When the reaction CoCp(CO)2 → Co(C5H5)(CO)* + CO* (dissociative adsorption) on uncovered Cu(110) surface (cell cross-section 1.08 nm² parallel to the surface) is calculated with rev-vdW-DF2//r2SCAN+rVV10 (remark: not checked against measurements), the ΔE$_{rxn}$ from the separated reactants to the product is -1.57 eV and the reaction energy for the lowest-energy site found, from separated reactants to product is -1.69 eV.
We ran r2SCAN+rVV10//rev-vdW-DF2 on the elementary step CH$_{3}$CH$_{2}$OH* → CH$_{3}$CH$_{2}$O* + H* on CH$_{2}$CHCH$_{2}$-covered Ir(111) with 2.9 preadsorbed CH$_{2}$CHCH$_{2}$ per nm² (1.03 nm² of surface per periodic cell) (remark: not checked against measurements; the layer rearranges into a higher form than its reference, and a lower one may exist) and found that its ΔE$_{rxn}$ (species adsorbed separately) is -0.15 eV.
We ran r2SCAN+rVV10//rev-vdW-DF2 on the reaction Al(N(CH3)2)(Cp)* → Al(N(CH3)2)* + (Cp)* on Al-terminated D023-ZrAl3(110) (remark: this method puts whole depositions too far uphill) and found that its ΔE$_{rxn}$ (species adsorbed separately) is 0.43 eV.
When the reaction Al(CH3CH(CH2)CH3)2I* → Al(CH3CH(CH2)CH3)I* + CH3CH(CH2)CH3* on Al/Cu-terminated θ-CuAl2(101) is calculated with RPBE//rev-vdW-DF2 (remark: this method puts whole depositions too far uphill), the ΔE$_{rxn}$ (species adsorbed separately) is -0.26 eV.
We ran HSE06-D3(BJ)//r2SCAN+rVV10 with a ωB97M-V cluster correction on the reaction O-H* + O-Sn(OMe)3* → (O)2Sn(OMe)2* + MeOH (later ligand exchange; following O-H* + Sn(OMe)4 → O-Sn(OMe)3* + MeOH; the grafted Sn is bonded to one O and one OH of the surface) on amorphous SiO$_{2}$ with a surface OH density of 4.1 nm⁻² (calculated in a cell of 1.45 square nanometers) (remark: not checked against measurements; one patch of a glass that a learned potential made) and found that its reaction energy to the separated products is 0.74 eV, its ΔE$_{rxn}$ to the adsorbed products, prior to product desorption is -0.08 eV and its energy change on desorption of the product molecule (adsorbed → gas) is 0.82 eV.
We ran RPBE//rev-vdW-DF2 on the reaction Ru(dmbd)* → Ru(CH3C(CH)C(CH2)CH3)* + H* on Al/Ru-terminated RuAl(110) (dmbd: 2,3-dimethylbutadiene) (remark: this method puts whole depositions too far uphill) and found that its ΔE$_{rxn}$ (species adsorbed separately) is 0.40 eV.
When the etch step (*Si)2(*SiH)SiCl + Cl2(g) → (*Si)(*SiH)SiCl2 + *SiCl (Cl2 breaking the Si-Si back bond) on Si(100)-(2×1) slab fully H-capped at the dimers, one H per dimer atom (simulation cell with a 1.18 nm² cross-section parallel to the surface) is calculated with rev-vdW-DF2//r2SCAN+rVV10 (remark: not checked against measurements), the ΔE from the separated reactants to the product is -1.78 eV.
When the reaction Sr-O + HCl → Sr-Cl + H-O of one molecule with one Sr-O bond in non-crystalline SrTiO$_{3}$ (mean value for 3 representative bonds) is calculated with r2SCAN on r2SCAN+rVV10 geometries (remark: the same calculation in r2SCAN+rVV10 missed its lab check on reaction energies; a learned potential made the glass; the search is unsure in glasses with a metal; at some sites the attacked bond doesn't fully break; at some sites it includes a lasting rearrangement of the glass), the energy of the product minus that of the free molecule plus the empty glass is -0.06 eV.
We ran RPBE//rev-vdW-DF2 on bond scission in SiH$_{3}$N(CH$_{3}$)$_{2}$* giving N(CH$_{3}$)$_{2}$* and SiH$_{3}$* on the Si-terminated (10$\bar{1}$2) facet of TaSi$_{2}$ bearing 11.8 Si adatoms per nm² (1.53 nm² of surface per periodic cell) (remark: not checked against measurements) and found that its ΔE$_{rxn}$ (species adsorbed separately) is -0.95 eV.
We ran rev-vdW-DF2 on *CH$_{2}$CCH$_{2}$ → *CH$_{2}$CCH + *H over Pt(111) (remark: not checked against measurements) and found that its ΔE$_{rxn}$ (species adsorbed separately) is 0.01 eV.
We ran rev-vdW-DF2//r2SCAN+rVV10 on the etch step (*Ge)GeH3 + *Ge-H → *Ge + *Ge + GeH4(g) (GeH4 leaving, with a neighbour's H; once the site has reacted with 2 H2) on H-Ge(100) surface (2×1, 1 H on each dimer atom) (computational cell spanning 1.28 nm² in the surface plane) (remark: r2SCAN+rVV10 missed its lab check on desorption; may include the relief of strain in an etched pit) and found that its reaction energy to separated products is 0.93 eV and its energy required to desorb the volatile reaction product is 0.26 eV.
We ran ωB97M-V//r2SCAN+rVV10 on the reaction O-H* + TiBr4 → O-TiBr3* + HBr (first ligand exchange) on hydroxylated anatase TiO2(001), with 4.7 terminal OH per nm² (1.28 nm² cell) (remark: not checked against measurements) and found that its reaction energy after desorption of the gaseous product, relative to the separated reactants is -0.20 eV, its reaction energy at the most stable site found, from separated reactants to separated products is -0.61 eV, its reaction energy to the adsorbed product state, referenced to the separated reactants, before desorption is -0.31 eV and its energy needed to release the adsorbed product into the gas phase is 0.11 eV.
When the reaction AlH(CH3)2* → Al(CH3)2* + H* on Al/Rh-terminated RhAl(110) precovered with 7.9 CH3 per nm² (1.01 nm² cell) is calculated with r2SCAN+rVV10//rev-vdW-DF2 (remark: this method puts whole depositions too far uphill), the ΔE$_{rxn}$ (species adsorbed separately) is -0.90 eV.
We ran rev-vdW-DF2 on the surface reaction SiH$_{3}$SiH(a) → SiH$_{3}$(a) + SiH(a) on NiSi(010) terminated by both Ni and Si atoms (cell with b < a < c) (remark: not checked against measurements; a pose with a barely broken bond is lower) and found that its ΔE$_{rxn}$ (species adsorbed separately) is -0.07 eV.
When the elementary step CH$_{3}$CO* → CH$_{3}$* + CO* on Rh(111) at an O precoverage of 11.9 nm⁻² (1.01 nm² of surface per periodic cell) is calculated with optB88-vdW//rev-vdW-DF2 (remark: not checked against measurements), the ΔE$_{rxn}$ (species adsorbed separately) is -0.37 eV.
We ran rev-vdW-DF2//r2SCAN+rVV10 on the etch step SOCl2(g) → Cl (on 1 Ga) + SOCl (on 1 Ga and 1 N) (SOCl2 breaking its S-Cl bond) on bare GaN(10-10) (0.99 nm² cell) (remark: not checked against measurements; a lower product lies off this path) and found that its reaction energy ΔE$_{r}$ (product relative to isolated reactants) is -3.42 eV.
We ran r2SCAN+rVV10 on the etch step (*N)2(*NH)SiF + HF(g) + HF(g) → (*N)(*NH)SiF2 + *NH + HF(g) (HF breaking the Si-N back bond (to *N), with a second HF as the proton's relay) on a-Si$_{3}$N$_{4}$ slab carrying 4.3 F and 4.3 NH per nm² of surface (central Si with r(Si–F) = 1.59 Å and r(Si–N) = 1.69, 1.80, 1.84 Å before reaction, scissile bond 1.80 Å, A$_{cell}$ = 1.16 nm²) (remark: not checked against measurements; its edge-sharing tetrahedra may be unusually reactive; one patch of a glass that a learned potential made; one site of one small amorphous model; the surface is metastable, as it has a lower form) and found that its E(adsorbed products) − E(separated reactants) is -0.95 eV.
When the reaction Mo(CH3C(CH2)(CH3)N)((CH3)3CN)* → Mo((CH3)3CN)* + CH3C(CH2)(CH3)N* on Mo/Si-terminated tetragonal MoSi2(110) is calculated with RPBE//rev-vdW-DF2 (remark: this method puts whole depositions too far uphill), the ΔE$_{rxn}$ (species adsorbed separately) is 0.82 eV.
We ran PBE0-D3(BJ) on r2SCAN+rVV10 geometries on the reaction Si-O + CH3OH → Si-OCH3 + H-O of one molecule with one Si-O bond in borophosphosilicate glass with three B and two P to 14 Si (modelled as Si28B6P4O75) (at one 1.64 Å bond picked for a low product, with the attacked Si bonded to 4 O, and the leaving O to 1 P and 1 Si at an angle of 137° to the bond) (remark: the same calculation in r2SCAN+rVV10 missed its lab check on reaction energies; the glass is a bond-switching model) and found that its energy of the product minus that of the free molecule plus the empty glass is -0.64 eV.
We ran optB88-vdW//rev-vdW-DF2 on the breakup of surface-bound CH$_{3}$OH into adsorbed CH$_{3}$ and OH fragments on the (110) face of molybdenum already carrying 2.9 (CH$_{3}$)$_{3}$CN per square nanometer (1.75 nm² of surface per periodic cell) (remark: not checked against measurements) and found that its ΔE$_{rxn}$ (species adsorbed separately) is -2.06 eV.
When the reaction CH3F* → CH3* + F* on Al-terminated Ni2Al3(10-11) is calculated with optB88-vdW//rev-vdW-DF2 (remark: not checked against measurements), the ΔE$_{rxn}$ (species adsorbed separately) is -3.12 eV.
We ran optB88-vdW//rev-vdW-DF2 on the reaction CH3CH2CH2CH2* → CH3CH2CH2CH* + H* on Si-terminated HfSi(210) (axes b < c < a) (remark: not checked against measurements) and found that its ΔE$_{rxn}$ (species adsorbed separately) is -0.27 eV.
We ran rev-vdW-DF2 on the reaction Hf(NH2)Cp2Cl2* → Hf(HCl)Cp2(NH)Cl* on Hf/N-terminated HfN(100) (remark: this method puts whole depositions too far uphill; an adsorbate's ring lies on the surface, and has nearly left its metal) and found that its ΔE$_{rxn}$ (species adsorbed separately) is 1.52 eV.
When dissociation of adsorbed SiH$_{3}$Cl into SiH$_{3}$* and Cl* on the Co/Si-terminated (100) surface of CoSi at a Cl precoverage of 8.5 nm⁻² (1.17 nm² of surface per periodic cell) is calculated with RPBE//rev-vdW-DF2 (remark: not checked against measurements; the surface itself rearranges; an adsorbed state may be short-lived; the layer rearranges into a higher form than its reference, and a lower one may exist), the ΔE$_{rxn}$ (species adsorbed separately) is 2.58 eV.